DFT results

At the HSE level, substitutional As on the P site in freestanding single-layer black phosphorus (remark: such sites, shapes and spins missed their lab check) shows a total spin moment, charge state 0 of 0.0 Bohr magnetons, a nearest-neighbour As–P distance in charge state 0 of 2.33 Å and a net Bader charge of As in the 0 charge state of 0.25 e. At the ωB97M(2)//PBE0-D3(BJ) level, the gas-phase reaction Sn(NMe2)2 → Sn(NMe2) + NMe2 (remark: not checked against measurements) shows a bond strength as the dissociation enthalpy at T = 298 K of 256.1 kJ/mol. According to ωB97M-V//ωB97X-D3(BJ), neutral loss of SH on electron ionization of gaseous Sn(SH)2 (products: Sn(SH)⁺ + SH + 2 e⁻) (remark: not checked against measurements) has an Eth (thermochemical, 0 K) of 10.08 eV. According to RPBE on r2SCAN geometries, Sb on Ru's site at the coherent twin boundary on (111) in Ru in Fm-3m (remark: not checked against measurements; the reference site may not be converged) has a segregation energy at the site closest to the fault plane (negative = bound) of 0.388 eV and a segregation energy at the lowest-energy site near the fault (negative = bound) of -0.014 eV. At the rev-vdW-DF2 level, CO adsorbed on Ni-terminated δ-Ni2Si(100) (axes b < a < c) (1.05 nm² cell) (remark: not checked against measurements; the surface itself rearranges; a forced packing, past saturation) shows a mean adsorption energy per adsorbate at 13.4 per nm² (negative values mean binding) of -0.87 eV and a mean adsorption energy per adsorbate at 14.3 per nm² (negative values mean binding) of -0.77 eV. At the rev-vdW-DF2 level, the band of the Ge-H stretch of GeH2 bonded to two Si (the higher in wavenumber of 2 such; one mode per cell) at the reacting site before the step H* + H* → H2(g) (with both atoms from the first of two neighbouring top atoms that aren't dimerised (SiH-H and GeH-H); each site atom also has an outer H) on H-terminated Si(001)-(2×1) (2.4 nm² cell) (remark: not checked against measurements) shows an IR band intensity per simulation cell (electric field along the surface normal) of 8.3 km/mol. At the r2SCAN with HSE06 band edges level, a carbon-on-oxygen substitution in tetragonal germanium dioxide (remark: the host's gap may be too narrow) shows a transition level ε(1−/0) measured from the VBM of 2.16 eV and a transition level ε(1−/0) measured down from the CBM of 1.59 eV. According to rev-vdW-DF2, Al(acac)(CH3)(ads) on Mo(111) (acac: acetylacetonate) has a net Bader charge of the adsorbate of -0.79 e, a Δφ on adsorption at 1.2 nm² per adsorbate of -0.51 eV and a largest harmonic frequency of the adsorbed species of 3026 cm⁻¹. At the r²SCAN level, an O atom (bonded to 2 In and 1 Ga; to 3 In and 1 Ga without the defect; 3.79 Å from the defect) at interstitial H (charge +1; as a hydroxyl; nearest metals In at 2.5 Å, In at 2.6 Å, In at 2.8 Å, In at 2.9 Å and In at 2.9 Å) in amorphous indium gallium zinc oxide with an atomic ratio of In:Ga:Zn = 10:1:1 (remark: such values missed their lab check; a learned potential made the glass; the structure isn't a minimum in HSE06; includes a lasting rearrangement of the glass) shows an oxygen-17 quadrupolar coupling C_Q of 4.53 MHz and an electric field gradient asymmetry parameter of 0.44. At the HSE06 on r2SCAN geometries level, a Zn atom (bonded to 4 O; to 5 O without the defect; 3.87 Å from the defect) at interstitial H (charge -1; as a hydroxyl; nearest metals Zn at 2.7 Å, Ga at 2.7 Å, Zn at 2.7 Å, In at 2.8 Å and In at 3.0 Å) in amorphous In-Ga-Zn oxide (In:Ga:Zn = 4:2:3) (remark: such values missed their lab check; a learned potential made the glass; metals trap two of the electrons, and in HSE06 such forms are almost never as stable as charge +1; includes a lasting rearrangement of the glass) shows a C_Q(⁶⁷Zn) of 16.1 MHz. At the rev-vdW-DF2 level, IrI2* dissociation to IrI* + I* at the (111) surface of iridium shows a TS Ir···I distance (bond cleavage) of 3.05 Å, a magnitude of the imaginary vibrational wavenumber at the saddle point, slab kept rigid of 33 cm⁻¹, a net Bader charge of the adsorbate at the transition state of -0.07 e and a change in forward activation energy on including zero-point energy of -0.01 eV. At the HSE level, a vacancy of O next to a vacancy of O in monoclinic ZrO2 in P21/c (charge -1, spin 1/2, on the O site with 4 Zr at a mean 2.21 Å and the O site with 4 Zr at a mean 2.21 Å, about Ci symmetry, nucleus: Zr with 5 O at 2.06 to 2.26 Å, with the most spin, mean of 2 alike) (remark: not checked against measurements; the sign means little, as η is near 1) shows a CQ(⁹¹Zr) of -23.9 MHz and an asymmetry parameter η of 0.91. According to ωB97M-V/SMD//B3LYP-D4, the third transition state in the aqueous cleavage of the Si-O bond of SiF3-OSiH3 (a cluster model of SiO2) by OH⁻ with N(CH3)4⁺ (3 further explicit waters, etchant at 1 mol/L, its parts already together, associative path; at this point: 2 H transfers) has a Wiberg bond index of the Si–O bond to the leaving group of 0.42, a q_IAO(central Si) of 1.92 e and an IAO charge on the leaving O of -0.94 e. According to HSE, a Hf atom (bonded to 6 O at 1.98 to 2.16 Å; 1.9 Å into the amorphous HfO2 from the interface) in a stack of HfO2 film on the Ga-terminated GaAs(001) substrate (remark: one small model of the interface) has an IAO-derived net atomic charge q(Hf) in the ground state of 1.55 e. At the r²SCAN level, germanium in Fd-3m (under a constant hydrostatic pressure of 4 GPa, in tension along [100], other stresses relaxed, stress and strain counted from the hydrostatic state) shows a minimum acoustic wave modulus ρv_min² (22.5% strain in tension) of 5.9 GPa. At the r2SCAN+rVV10 level, a neutral Te atom on Si's site in Cl-terminated Si(001)-(2×1) (2.36 nm² cell) (remark: this method missed its lab check; includes a rearrangement of the surface) shows an E_seg, 9th → 1st (outermost) layer (negative if favorable) of -1.36 eV and an E_seg(9→3), site below a dimer row, negative = favourable of -0.18 eV. According to rev-vdW-DF2, surface-bound SiH3CH3 on PtSi (011) in the b < a < c axis setting, Si-terminated has a zero-point energy change on adsorption (ΔZPE) of 0.01 eV, a net Bader charge of the adsorbate of -0.03 e, a Δφ on adsorption at 1.58 nm² per adsorbate of -0.05 eV and a largest harmonic frequency of the adsorbed species of 3020 cm⁻¹. According to r2SCAN+rVV10 on r2SCAN geometries, an extra Cu atom in amorphous phosphosilicate with eight Si per P (charge +2, Fermi level at mid-gap, mean over cells' lowest sites) (remark: not checked against measurements; the glass is a bond-switching model) has a solution energy with bulk copper as the reference state of 3.97 eV and an E_sol (ref. free Cu atom) of -0.16 eV. According to r²SCAN, an O atom (neighbours Ga at 1.87 Å (which has 4 O), Ga at 1.89 Å (6 O), In at 2.11 Å (5 O); 2.99 Å from the defect) at an O vacancy holding one H (charge -1; as H on metal; the missing O was bonded to 2 Ga and 1 Zn; nearest metals Zn at 1.9 Å, Ga at 2.0 Å, Ga at 2.7 Å, Ga at 3.2 Å and In at 3.4 Å) in amorphous indium gallium zinc oxide with an atomic ratio of In:Ga:Zn = 1:3:2 (remark: such values missed their lab check; a learned potential made the glass; metals trap two of the electrons, and in HSE06 such forms are almost never as stable as charge +1) has an oxygen-17 quadrupolar coupling C_Q of 4.94 MHz and an electric field gradient asymmetry parameter of 0.22. According to r²SCAN, layered hexagonal (held flat) GaN with Ca on 12.5% of the cation sites and Zr on 12.5% of the cation sites (stress-free, one quasi-random Ga36Ca6Zr6N48 cell) (remark: not checked against measurements) has a total energy relative to the wurtzite structure of 286.6 meV per formula unit. According to LDA, Pca2₁ HfO2 with 75% Zr on the cation sites (stress-free, one quasi-random Zr24Hf8O64 cell, uniform polarization reversal through the tetragonal structure) (remark: the same calculation in r2SCAN+rVV10 missed its lab check; real films switch at far lower fields) has an intrinsic Ec from the steepest slope of the path (forward) of 12.9 MV/cm and an Ec,int from the path's maximum slope, backward direction of 12.8 MV/cm. According to ωB97X-D3(BJ), the gas-phase reaction RuCp2 + Si(CH3)(OSiH3)3 → Ru(CH3)Cp + Si(OSiH3)3(cyclo[CHCHCHCHCH]) (second reactant: a molecular model of a methyl; surface modeled: a low-k organosilicate) (remark: another of the model's groups binds in the highest saddle, which may lie too low) has a ΔS‡(298 K, 1 bar) relative to separated reactants on the singlet surface of -212.2 J/(mol K) and a zero-point energy of the singlet transition state relative to the separated reactants of 3.6 kJ/mol. At the r²SCAN level, an In atom (bonded to 6 O; 3.63 Å from the defect) at an O vacancy holding one H (charge -1; as H on metal; the missing O was bonded to 3 Ga; nearest metals Ga at 1.4 Å, Zn at 2.0 Å, Ga at 2.3 Å, Zn at 3.0 Å and Ga at 3.2 Å) in amorphous indium gallium zinc oxide with an atomic ratio of In:Ga:Zn = 1:2:1 (remark: such values missed their lab check, which had only other elements; a learned potential made the glass; metals trap two of the electrons, and in HSE06 such forms are almost never as stable as charge +1; the sign means little, as η is near 1) shows a QCC C_Q for In-115 of 195 MHz and an electric field gradient asymmetry parameter of 0.96. At the r2SCAN+rVV10 level, RuO4 adsorbed on amorphous SiO2 with 4.1 Si-CH3 per nm² (1.45 nm² cell) (remark: a lower, reacted state exists; one patch of a glass that a learned potential made; the slab may have a lower form) shows a shortest distance from the molecule's Ru to the surface's O of 3.34 Å and a Bader charge of the adsorbate of -0.04 e.